Computed values

## delta-Al₃Pd₂ (space group P-3m1, trigonal)
PBEsol results
mass per unit volume: 6.185 g/cm³
⟨d_NN⟩: 2.532 Å
a-axis lattice constant: 4.200 Å
c-axis length: 5.163 Å
average distance from the Pd site to its 11 nearest neighbors: 2.678 Å
expt.: density = 6.132 g/cm³ (X-ray), a = 4.22, c = 5.15 Å (Ni2Al3 type (D5_13), hexagonal, X-ray diffraction)

## AlBAs2 (space group P-4m2)
PBEsol results
mass per unit volume: 4.320 g/cm³
⟨d_NN⟩: 2.215 Å
average bond length from Al to its 4 closest atoms: 2.407 Å
average bond length from B to its 4 closest atoms: 2.151 Å

## AuRh₂Sc₃ (space group P-3m1, trigonal)
PBEsol results
mass per unit volume: 8.674 g/cm³
⟨d_NN⟩: 2.759 Å
a-axis lattice constant: 4.586 Å
c-axis length: 5.652 Å
average bond length from Rh to its 8 closest atoms: 2.805 Å
average bond length from Au to its 8 closest atoms: 2.832 Å

## CsLaS₂ (space group R-3m, rhombohedral)
PBEsol results
mass per unit volume: 4.425 g/cm³
⟨d_NN⟩: 3.041 Å
a-axis lattice constant: 4.284 Å
c-axis length: 23.79 Å
average distance from the Cs site to its 6 nearest neighbors: 3.497 Å
expt.: a = 4.306, c = 24.08 Å (α-NaFeO2 type, X-ray diffraction)

## Cd₂MgS₃ (space group I-4m2, tetragonal)
PBEsol results
mass per unit volume: 3.981 g/cm³
⟨d_NN⟩: 2.486 Å
a-axis lattice constant: 4.091 Å
c-axis length: 17.21 Å
average distance from the Cd site to its 4 nearest neighbors: 2.524 Å

## Al₆La (space group Pm-3m, cubic)
r2SCAN results
mass per unit volume: 2.275 g/cm³
⟨d_NN⟩: 2.679 Å
a-axis lattice constant: 6.033 Å
average distance from the Al site to its 5 nearest neighbors: 2.540 Å

## LiMgRhSn (space group F-43m, cubic)
PBEsol results
mass per unit volume: 6.574 g/cm³
⟨d_NN⟩: 2.748 Å
a-axis lattice constant: 6.345 Å
average distance from the Rh site to its 8 nearest neighbors: 2.748 Å

## CsInSe₂ (space group I4/mcm, tetragonal)
PBEsol results
mass per unit volume: 5.200 g/cm³
⟨d_NN⟩: 2.857 Å
a-axis lattice constant: 8.545 Å
c-axis length: 7.096 Å
average distance from the Cs site to its 10 nearest neighbors: 3.643 Å

## B2 RuSc, -1% biaxial strain parallel to (001)
PBEsol results
mass per unit volume: 7.724 g/cm³
⟨d_NN⟩: 2.732 Å
minimum first-shell distance around Sc: 2.732 Å
largest Sc–ligand distance in the first coordination shell: 2.732 Å
ε_⊥ (normal to the (001) plane): 0.857 %
expt.: unstrained RuSc (B2, Pm-3m): density = 7.4 g/cm³

## Cr3Si-type AuV₃
PBEsol results
mass per unit volume: 10.45 g/cm³
⟨d_NN⟩: 2.475 Å
a-axis lattice constant: 4.808 Å
average distance from the Au site to its 12 nearest neighbors: 2.688 Å
expt.: a = 4.883 Å (A15)

## zinc-blende CdSe (space group F-43m), +1.6% biaxial strain in the (001) plane
PBEsol results
mass per unit volume: 5.584 g/cm³
⟨d_NN⟩: 2.645 Å
minimum first-shell distance around Se: 2.645 Å
largest Se–ligand distance in the first coordination shell: 2.645 Å
ε_⊥ (normal to the (001) plane): -2.365 %
expt.: unstrained CdSe (zincblende, F-43m): density = 5.655 g/cm³ (300 K)

## hcp Rb (space group P6₃/mmc, hexagonal)
PBEsol results
mass per unit volume: 1.637 g/cm³
⟨d_NN⟩: 4.940 Å
a-axis lattice constant: 4.997 Å
c-axis length: 8.020 Å
shortest interatomic distance involving Rb: 4.940 Å
expt.: Rb (Im-3m): density = 1.53 g/cm³ (at STP)

## AuSn₃ (space group Pm-3m, cubic)
PBEsol results
mass per unit volume: 9.701 g/cm³
⟨d_NN⟩: 3.223 Å
a-axis lattice constant: 4.558 Å
average distance from the Au site to its 12 nearest neighbors: 3.223 Å

## CsCl-type AlRu, -1% biaxial strain parallel to (001)
PBEsol results
mass per unit volume: 8.153 g/cm³
⟨d_NN⟩: 2.568 Å
minimum first-shell distance around Al: 2.568 Å
largest Al–ligand distance in the first coordination shell: 2.568 Å
ε_⊥ (normal to the (001) plane): 0.961 %
expt.: unstrained AlRu (B2, Pm-3m): density = 7.95 g/cm³

## AlB₅N₆ (space group P31m, trigonal)
PBEsol results
mass per unit volume: 3.486 g/cm³
⟨d_NN⟩: 1.588 Å
a-axis lattice constant: 4.592 Å
c-axis length: 4.305 Å
average bond length from Al to its 4 closest atoms: 1.834 Å
average bond length from B to its 4 closest atoms: 1.585 Å

## InAlPSb (space group P3m1)
PBEsol results
mass per unit volume: 4.540 g/cm³
⟨d_NN⟩: 2.553 Å
a-axis lattice constant: 4.203 Å
c-axis length: 7.043 Å
average distance from the In site to its 4 nearest neighbors: 2.675 Å

## h-NSc
PBEsol results
mass per unit volume: 3.709 g/cm³
⟨d_NN⟩: 2.134 Å
average bond length from Sc to its 4 closest atoms: 2.158 Å
expt.: NSc (phase not stated): density = 4.21 g/cm³ (theoretical density, cubic)

## AgMo (space group P4/nmm, tetragonal)
PBEsol results
mass per unit volume: 10.45 g/cm³
⟨d_NN⟩: 2.668 Å
a-axis lattice constant: 3.249 Å
c-axis length: 6.136 Å
average distance from the Ag site to its 8 nearest neighbors: 2.799 Å

## SbGa2AlN4 (space group P-4m2)
PBEsol results
mass per unit volume: 5.678 g/cm³
⟨d_NN⟩: 1.976 Å
a-axis lattice constant: 3.231 Å
c-axis length: 9.646 Å
average distance from the Sb site to its 4 nearest neighbors: 2.274 Å

## Al₃BP₄ (space group P-43m, cubic)
PBEsol results
mass per unit volume: 2.487 g/cm³
⟨d_NN⟩: 2.161 Å
a-axis lattice constant: 5.241 Å
average bond length from B to its 4 closest atoms: 2.046 Å
average bond length from Al to its 4 closest atoms: 2.354 Å

## ordered Ta₀.₅Nb₀.₅Ag (space group P4/mmm, tetragonal)
PBEsol results
mass per unit volume: 12.06 g/cm³
⟨d_NN⟩: 2.770 Å
a-axis lattice constant: 2.770 Å
c-axis length: 8.786 Å
average distance from the Ag site to its 13 nearest neighbors: 2.965 Å

## ordered Mg₀.₇₅Zn₀.₂₅F₂ (space group Immm, orthorhombic)
PBEsol results
mass per unit volume: 3.622 g/cm³
⟨d_NN⟩: 1.992 Å
a-axis lattice constant: 6.153 Å
b-axis length: 6.568 Å
c-axis length: 6.586 Å
average bond length from Mg to its 6 closest atoms: 1.995 Å

## ordered Ga₀.₅In₀.₅P (space group P-4m2, tetragonal)
PBEsol results
mass per unit volume: 4.517 g/cm³
⟨d_NN⟩: 2.433 Å
a-axis lattice constant: 3.991 Å
c-axis length: 11.38 Å
average distance from the In site to its 4 nearest neighbors: 2.519 Å

## NbVCN (space group P3m1)
PBEsol results
mass per unit volume: 7.153 g/cm³
⟨d_NN⟩: 2.126 Å
a-axis lattice constant: 2.884 Å
c-axis length: 5.474 Å
average distance from the V site to its 6 nearest neighbors: 2.103 Å

## rock-salt CaSe, ε_[001] = +2.25%, uniaxial
PBEsol results
mass per unit volume: 3.852 g/cm³
⟨d_NN⟩: 2.925 Å
minimum first-shell distance around Ca: 2.925 Å
largest Ca–ligand distance in the first coordination shell: 3.000 Å
mean ε_trans: -0.300 %
expt.: unstrained CaSe (Fm-3m): density = 3.806 g/cm³

## AgCuIn2 (space group P3m1)
r2SCAN results
mass per unit volume: 8.419 g/cm³
⟨d_NN⟩: 2.740 Å
a-axis lattice constant: 3.214 Å
c-axis length: 8.840 Å
average distance from the In site to its 12 nearest neighbors: 3.130 Å

## zinc-blende CdTe, +1.5% biaxial strain parallel to (001)
PBEsol results
mass per unit volume: 5.833 g/cm³
⟨d_NN⟩: 2.811 Å
minimum first-shell distance around Cd: 2.811 Å
largest Cd–ligand distance in the first coordination shell: 2.811 Å
ε_⊥ (normal to the (001) plane): -2.047 %
expt.: unstrained CdTe (zincblende, F-43m): density = 5.854 g/cm³

## AlCu₂Mo (space group F-43m, cubic)
PBEsol results
mass per unit volume: 7.836 g/cm³
⟨d_NN⟩: 2.582 Å
a-axis lattice constant: 5.962 Å
average distance from the Mo site to its 8 nearest neighbors: 2.582 Å

## C₃TaTiW (space group I4mm, tetragonal)
PBEsol results
mass per unit volume: 11.98 g/cm³
⟨d_NN⟩: 2.126 Å
a-axis lattice constant: 3.082 Å
c-axis length: 13.10 Å
average distance from the W site to its 6 nearest neighbors: 2.179 Å

## Li4H3Cl (space group Pm-3m)
PBEsol results
mass per unit volume: 1.226 g/cm³
⟨d_NN⟩: 2.238 Å
a-axis lattice constant: 4.476 Å
average bond length from Cl to its 6 closest atoms: 2.238 Å
average bond length from H to its 6 closest atoms: 2.238 Å

## AuGa₂ (space group Fm-3m, cubic), ε_[001] = -1.5%, uniaxial
PBEsol results
mass per unit volume: 9.946 g/cm³
⟨d_NN⟩: 2.633 Å
minimum first-shell distance around Ga: 2.633 Å
largest Ga–ligand distance in the first coordination shell: 2.633 Å
mean ε_trans: 0.601 %

## zinc-blende SiGe (space group F-43m), -0.5% biaxial strain in the (001) plane
PBEsol results
mass per unit volume: 3.963 g/cm³
⟨d_NN⟩: 2.393 Å
minimum first-shell distance around Ge: 2.393 Å
largest Ge–ligand distance in the first coordination shell: 2.393 Å
ε_⊥ (normal to the (001) plane): 0.379 %